{"compound": "amorphous InGaZnO_x (In/Ga/Zn molar ratio 2/1/3)", "system": "Zn atom (bonded to 4 O; 3.21 Å from the defect) at an O vacancy (charge 0; the missing O was bonded to 1 In, 1 Ga and 2 Zn; nearest metals Ga at 1.7 Å, In at 1.9 Å, Zn at 2.0 Å, Zn at 2.6 Å and Ga at 2.8 Å)", "method": "LAK on r2SCAN geometries", "remark": "such values missed their lab check; a learned potential made the glass; it may ionize in a larger cell", "QCC C_Q for Zn-67 [MHz]": 18.4}
{"compound": "amorphous InGaZnO_x (In/Ga/Zn molar ratio 1/3/6)", "system": "O atom (neighbours Ga at 1.83 Å (which has 3 O), Zn at 2.04 Å (4 O), Zn at 2.12 Å (4 O), Zn at 2.21 Å (3 O); 2.49 Å from the defect) at an O vacancy (charge 0; the missing O was bonded to 1 Ga and 3 Zn; nearest metals Zn at 1.4 Å, Zn at 1.6 Å, Zn at 2.0 Å, Ga at 2.5 Å and Zn at 2.9 Å)", "method": "r2SCAN with half a core hole", "remark": "such values missed their lab check; a learned potential made the glass", "O K-edge XANES onset shift (same atom, with defect minus without) [eV]": -0.77, "O K-edge XAS centroid shift vs. the same atom in the defect-free structure [eV]": -0.32}
{"compound": "amorphous SiO2 surface bearing 4.1 Si-CH3 groups per square nanometer", "system": "etch step (*O)2Si(CH3)2 + H2O(g) → (*O)2Si(CH3)(OH) + CH4(g) (H2O replacing CH3), site: Si, initial bonds: O 1.64 Å, O 1.65 Å, C 1.84 Å, C 1.85 Å, bond broken: 1.85 Å, cell area: 1.45 nm²", "method": "r2SCAN+rVV10", "remark": "one patch of a glass that a learned potential made; one site of one small amorphous model", "highest occupied orbital energy of the initial slab on the absolute vacuum scale [eV]": -7.25, "position of the slab's lowest empty level prior to reaction, with the vacuum level set to zero [eV]": -1.11, "transition-state shift in the cell's outward dipole moment, referenced to the surface before the step [e Å]": 0.05}
{"compound": "a-InGaZnO4 (low density, 5.53 g/cc)", "system": "In atom (bonded to 5 O at 2.09 to 2.19 Å), defect-free quenched configuration #3", "method": "r2SCAN", "remark": "such values missed their lab check, which had only other elements; a learned potential made the glass", "quadrupole coupling constant C_Q of ¹¹⁵In [MHz]": -139, "electric-field-gradient (EFG) asymmetry η": 0.26}
{"compound": "clean molybdenum (110) surface", "system": "reaction TaCl5 → TaCl4* + Cl* at a full inhibitor layer of aniline (bound by aniline → C6H6N* + ½ H2; 2.6 per nm²), surface cell area 1.54 nm²", "method": "optB88-vdW//r2SCAN+rVV10", "remark": "not checked against measurements; the inhibitors move aside, over an unknown barrier", "reaction energy before product desorption, relative to the separated reactants [eV]": -0.50}
{"compound": "CuCl(110) surface", "system": "ligand transfer Cl* + CF3COOH → CF3COO* + HCl, which hands CF3COO to a top Cu atom (originally bonded to 3 Cl), 1.60 nm² supercell", "method": "r2SCAN+rVV10", "remark": "not checked against measurements; the whole slab distorted, so it may not be the real surface", "binding energy of the reactant on the surface before reaction (negative if bound) [eV]": -0.68, "net reaction energy including product desorption, relative to the separated reactants, for the lowest-energy surface form found [eV]": 0.46}
{"compound": "gas-phase reaction [SnBr4]2 → 2 SnBr4", "method": "ωB97M(2)//PBE0-D3(BJ)", "remark": "the dimer is a loose pair", "reaction enthalpy for dissociation at 298 K [kJ mol⁻¹]": 14.2}
{"compound": "glassy GeS2", "system": "reaction Ge-S + H2O → Ge-OH + H-S of one molecule with one Ge-S bond, search over bonds of this kind, lowest result", "method": "r2SCAN+rVV10", "remark": "barely checked against measurements; a learned potential made the glass; probably about 0.2 eV too low, to judge by coupled cluster on molecules; the attacked bond doesn't fully break", "TS energy (relative to the isolated molecule and bare glass) [eV]": -0.29}
{"compound": "organosilicate glass (SiCOH) with CH3/Si = 2/3 (Si27C18O45H54 model)", "system": "reaction Si-CH3 + H2O → Si-OH + CH4 of one molecule with one Si-CH3 bond, attack at the Si of one SiO3C1 unit, 1.83 Å bond taken as typical, leaving C attached to 3 H and 1 Si at 108°, 111° and 113° to this bond", "method": "transition-state theory on r2SCAN+rVV10", "remark": "not checked against measurements; the glass is a bond-switching model; no tunnelling or back reaction", "log10 of the frequency factor in s⁻¹ at 25 °C, zero-point term included": 13.7, "log10 of the first-order rate constant in s⁻¹ at 400 °C for a molecule adjacent to the bond": -4.4, "log10 of the reaction rate per bond in s⁻¹ at 400 °C, in equilibrium with the gas at 1 bar": -8.2, "log10 of the frequency factor in s⁻¹ at 400 °C, zero-point term included": 12.6, "log10 of the first-order rate constant in s⁻¹ at 900 °C for a molecule adjacent to the bond": 2.4, "log10 of the reaction rate per bond in s⁻¹ at 900 °C, in equilibrium with the gas at 1 bar": -2.4}
{"compound": "gaseous FeS⁻", "system": "sextet, anion of: iron monosulfide", "method": "ωB97X-D3(BJ)", "remark": "a ground state's spin is unsure", "Fe partial atomic charge (Hirshfeld) [e]": -0.24, "S partial atomic charge (Hirshfeld) [e]": -0.76, "Hirshfeld ρ_s(Fe)": 4.63, "Hirshfeld ρ_s(S)": 0.36}
{"compound": "adsorbate-free Ru(0001)", "system": "O atom (in Cl3MoO; bonded to Mo, and to Ru of the surface) of the adsorbed product of the step MoOCl4 → MoOCl3* + Cl*, adsorption density 0.99 nm⁻²", "method": "r2SCAN ΔSCF on r2SCAN+rVV10 geometries", "remark": "not checked against measurements; the product may have lower forms", "O 1s XPS chemical shift referenced to O bonded to Mo in the free MoOCl4 molecule after addition of the adsorbate-free surface's work function [eV]": -4.17, "O 1s initial-state shift vs. Mo-bound O in MoOCl4(g), adsorbate-free surface work function added [eV]": -1.29, "final-state contribution to the O 1s core-level shift relative to O bonded to Mo in gas-phase MoOCl4, with the work function of the adsorbate-free surface added [eV]": -2.88}
{"compound": "SiC", "space_group": "F-43m", "system": "recoiling C atom, bonded to 4 Si, 184-atom cell at 0 K, kicked along [1 0.08 0.09], 55° from pointing at a bonded neighbour, on a line that passes 0.5 Å from the C atom 4.3 Å ahead, one trajectory after a recoil of 22.6 eV", "method": "PBEsol on r2SCAN geometries", "remark": "not checked against measurements", "stored defect energy after relaxation [eV]": 10.70}